Crystal	Symmetry	Functional	low-frequency dielectric constant
rhombohedral Ag1 P2 Sb1 Se6	#148	r2SCAN	28.5